{"formula": "gallium selenide", "sg": "P6_3/mmc, hexagonal", "xc": "PBE", "mean density of states in a window of roughly ±0.2 eV centred on EF [states/eV per atom]": 0.327}
{"formula": "Lu2AlGaB8", "sg": "Amm2, orthorhombic", "xc": "r2SCAN", "formation enthalpy [eV atom⁻¹]": -0.43}